First-principles data

NaBaAgSiO4 (space group P-421m) by r2SCAN -> volume 14 Å³/atom
trigonal Ba$_3$Ge$_{13}$Sr$_4$ (space group No. 143) by r2SCAN -> volume 27 Å³/atom
monoclinic Cl$_2$La$_2$O$_7$Ta$_2$ (space group No. 12) by r2SCAN -> volume 16 Å³/atom
rhombohedral CuF$_6$Li$_3$ (space group No. 148) by r²SCAN+U -> volume 10 Å³/atom